Within DFT (PBEsol), V5Cr3 (space group No. 123) (ε_[110] = -1%, uniaxial) is found to have a reflectance (589 nm) of 60.82 %, a 589 nm refractive index of 4.062, an extinction coefficient at 589 nm of 3.981, a 193 nm refractive index of 0.672 and an extinction coefficient at 193 nm of 2.314.
Nb2Cu (space group No. 140) was studied in r2SCAN meta-GGA, where its reflectance (589 nm) equals 61.38 %, its 589 nm refractive index equals 2.794, its extinction coefficient at 589 nm equals 3.813, its 193 nm refractive index equals 1.071 and its extinction coefficient at 193 nm equals 2.073.
MgPtGa (space group I4mm) was studied in r2SCAN meta-GGA, where its reflectance (589 nm) equals 47.45 %, its 589 nm refractive index equals 3.138, its extinction coefficient at 589 nm equals 2.601 and its extinction coefficient at 193 nm equals 2.181.
Ta3C (space group No. 63) (lattice parameters set to V3C values) was studied in DFT (PBEsol), where its reflectance (589 nm) equals 56.29 %, its 589 nm refractive index equals 3.592, its extinction coefficient at 589 nm equals 3.433, its 193 nm refractive index equals 2.301 and its extinction coefficient at 193 nm equals 2.376.
Y3O4At (space group No. 123) was studied in HSE06+BSE, where its reflectance (589 nm) equals 16.09 % and its 589 nm refractive index equals 2.339.
Within r2SCAN meta-GGA, TaP (space group No. 63) is found to have a reflectance (589 nm) of 50.73 %, a 589 nm refractive index of 3.310, a 193 nm refractive index of 2.239 and an extinction coefficient at 193 nm of 2.576.
Ta2C (space group No. 62) was studied in r2SCAN meta-GGA, where its reflectance (589 nm) equals 51.68 %, its 589 nm refractive index equals 3.718, its extinction coefficient at 589 nm equals 2.919, its 193 nm refractive index equals 2.104 and its extinction coefficient at 193 nm equals 2.249.
AgCuO2 (space group P21/c) was studied in DFT (PBEsol), where its reflectance (589 nm) equals 50.90 %, its 589 nm refractive index equals 2.273, its extinction coefficient at 589 nm equals 2.793, its 193 nm refractive index equals 1.536 and its extinction coefficient at 193 nm equals 1.131.
MgHfNbAg (space group No. 99) was studied in revTPSS, where its reflectance (589 nm) equals 60.88 %, its 589 nm refractive index equals 2.498, its extinction coefficient at 589 nm equals 3.648, its 193 nm refractive index equals 1.199 and its extinction coefficient at 193 nm equals 2.051.
AgHg2InS4 (space group No. 8) was studied in r2SCAN0, where its reflectance (589 nm) equals 22.90 %, its 589 nm refractive index equals 2.770, its extinction coefficient at 589 nm equals 0.399, its 193 nm refractive index equals 2.207 and its extinction coefficient at 193 nm equals 1.202.
KNaLiAu3P2 (space group No. 160) was studied in r2SCAN meta-GGA (remark: doubtful), where its reflectance (589 nm) equals 33.48 % and its extinction coefficient at 589 nm equals 1.699.
Pb2HfTiO6 (space group No. 123) was studied in G0W0+BSE, where its reflectance (589 nm) equals 19.67 % and its 589 nm refractive index equals 2.594.